* MoSi2-type FeAl2: PET-OMAD-S (machine-learned potential) VRH shear modulus G 94.24 GPa, VRH Young's modulus 233.1 GPa, C11 227.2 GPa, C12 122.6 GPa, C13 106.2 GPa, C33 206.4 GPa
* Pd10ZnIn in No. 12: MACE-MPA-0 (machine-learned potential) VRH shear modulus G 43.54 GPa, VRH Young's modulus 118.8 GPa, Poisson's ratio (Voigt–Reuss–Hill average) 0.364, longitudinal wave speed cL in a polycrystal 4.305 km/s, transverse sound velocity vt of the polycrystalline aggregate 1.991 km/s, θD from elastic constants 266.8 K
* Ba2Ag2AsBi in No. 187: PET-MAD-S 1.6 (machine-learned potential) VRH shear modulus G 25.95 GPa, VRH Young's modulus 64.43 GPa, C11 90.91 GPa, C12 32.93 GPa, C13 21.48 GPa, C33 55.22 GPa
* hexagonal potassium bismuthide in No. 194: PET-OMAD-S (machine-learned potential) VRH shear modulus G 6.23 GPa, VRH Young's modulus 15.62 GPa, C11 21.11 GPa, C12 8.52 GPa, C13 3.00 GPa, C33 23.49 GPa
* Cd3Hg2Zn2Se7 in No. 160: PBEsol VRH shear modulus G 16.94 GPa, VRH Young's modulus 46.01 GPa, C11 79.05 GPa, C12 41.03 GPa, C13 38.66 GPa, C33 92.96 GPa
* Nb2Si in No. 140: PET-OMAD-S (machine-learned potential) VRH shear modulus G 65.59 GPa, VRH Young's modulus 172.0 GPa, C11 232.3 GPa, C12 125.6 GPa, C13 120.8 GPa, C33 179.7 GPa
* Rb4SSe in No. 123: PBEsol VRH shear modulus G 7.53 GPa, VRH Young's modulus 19.60 GPa, C11 26.12 GPa, C12 13.02 GPa, C13 10.32 GPa
* RbPbSbCl6 in No. 149: PET-OMat-S (machine-learned potential) VRH shear modulus G 4.15 GPa, VRH Young's modulus 11.07 GPa, C11 22.49 GPa, C12 14.14 GPa, C13 7.59 GPa, C33 10.23 GPa
* Rb2Li4PSb in No. 25: PBEsol VRH shear modulus G 11.95 GPa, VRH Young's modulus 29.82 GPa, Poisson's ratio (Voigt–Reuss–Hill average) 0.248, longitudinal wave speed cL in a polycrystal 3.547 km/s, transverse sound velocity vt of the polycrystalline aggregate 2.054 km/s
* LaPdGeC in No. 129: MACE-MPA-0 (machine-learned potential) VRH shear modulus G 42.55 GPa, VRH Young's modulus 109.2 GPa, C11 124.1 GPa, C12 58.02 GPa, C13 57.87 GPa, C33 169.8 GPa
* TaNbAs2 in Imm2: PET-OMAD-S (machine-learned potential) VRH shear modulus G 82.54 GPa, VRH Young's modulus 212.4 GPa, Poisson's ratio (Voigt–Reuss–Hill average) 0.287, longitudinal wave speed cL in a polycrystal 5.189 km/s, transverse sound velocity vt of the polycrystalline aggregate 2.836 km/s, θD from elastic constants 365.2 K
* VNbCN in No. 109: SevenNet-l3i5 (machine-learned potential) VRH shear modulus G 111.0 GPa, VRH Young's modulus 294.1 GPa, C11 631.8 GPa, C12 151.6 GPa, C13 146.5 GPa, C33 408.0 GPa
* In3GaTe2SeS in No. 8: PET-OMat-S+D3(BJ) (machine-learned potential) VRH shear modulus G 11.99 GPa, VRH Young's modulus 30.84 GPa, highest zone-center phonon frequency of the computed cell 271.9 cm^-1, energy of mixing ΔE_mix (reference states: In3GaTe2Se2 and In3GaTe2S2, both in space group Cm) -1.375 meV per atom, Poisson's ratio (Voigt–Reuss–Hill average) 0.286
* Mg3Zn3GeO8 in No. 12: PBEsol VRH shear modulus G 81.10 GPa, VRH Young's modulus 206.9 GPa, highest zone-center phonon frequency of the computed cell 592.4 cm^-1, energy of mixing ΔE_mix (reference states: Mg6GeO8 and Zn6GeO8, both in space group Fm-3m) -4.635 meV per atom, Poisson's ratio (Voigt–Reuss–Hill average) 0.275, longitudinal wave speed cL in a polycrystal 7.117 km/s
* L12 TiNi3 in Pm-3m: EAM (force field) VRH shear modulus G 60.04 GPa, VRH Young's modulus 157.7 GPa, C11 183.9 GPa, C12 119.5 GPa, C44 91.00 GPa, Poisson's ratio (Voigt–Reuss–Hill average) 0.314
* Ra2YAsO6 in Fm-3m: PET-MAD-S 1.6 (machine-learned potential) VRH shear modulus G 92.64 GPa, VRH Young's modulus 222.9 GPa, Poisson's ratio (Voigt–Reuss–Hill average) 0.203, longitudinal wave speed cL in a polycrystal 5.507 km/s, transverse sound velocity vt of the polycrystalline aggregate 3.361 km/s, θD from elastic constants 454.1 K
* Ti2MoNi in No. 123: PET-OMAD-S (machine-learned potential) VRH shear modulus G 49.69 GPa, VRH Young's modulus 135.2 GPa, C11 240.4 GPa, C12 146.9 GPa, C13 101.2 GPa, C33 273.2 GPa
* Hf2ZrNbN4 in No. 156: MACE-MPA-0 (machine-learned potential) VRH shear modulus G 160.7 GPa, VRH Young's modulus 406.4 GPa, C11 515.5 GPa, C12 167.5 GPa, C13 174.2 GPa, C33 529.5 GPa
* ZrSiC2 in No. 156: PBEsol VRH shear modulus G 52.08 GPa, VRH Young's modulus 141.3 GPa, C11 270.2 GPa, C12 93.91 GPa, C13 132.0 GPa
* KLiTl2O2 in Cm: MACE-MPA-0 (machine-learned potential) VRH shear modulus G 10.71 GPa, VRH Young's modulus 27.69 GPa, Poisson's ratio (Voigt–Reuss–Hill average) 0.292, longitudinal wave speed cL in a polycrystal 2.443 km/s, transverse sound velocity vt of the polycrystalline aggregate 1.324 km/s, θD from elastic constants 156.9 K
* SnGe12Si3 in No. 156: PET-MAD-S 1.6 (machine-learned potential) VRH shear modulus G 38.28 GPa, VRH Young's modulus 95.94 GPa, C11 118.8 GPa, C12 41.81 GPa, C13 30.90 GPa, C33 138.4 GPa
* BeOsSn in No. 107: PBEsol VRH shear modulus G 117.6 GPa, VRH Young's modulus 287.9 GPa, C11 341.2 GPa, C12 114.1 GPa, C13 94.74 GPa, C33 285.7 GPa
* KTlPb2Br6 in No. 146: PET-MAD-S 1.6 (machine-learned potential) VRH shear modulus G 3.60 GPa, VRH Young's modulus 10.10 GPa, C11 28.44 GPa, C12 19.08 GPa, C13 18.25 GPa, C33 15.76 GPa
* Ga7NAs6 in No. 160: PET-OMat-S (machine-learned potential) VRH shear modulus G 28.99 GPa, VRH Young's modulus 75.32 GPa, C11 95.73 GPa, C12 55.53 GPa, C13 30.34 GPa, C33 139.7 GPa